Simulation summary

At the DFT (LDA) level, w-GaN ((0001) film strained biaxially by -3%, no domain walls) (remark: not checked against measurements) shows an elastic modulus C11 of 417 GPa, an elastic modulus C12 of 186 GPa, an elastic modulus C13 of 117 GPa, an elastic modulus C33 of 480 GPa and an elastic modulus C44 of 90 GPa.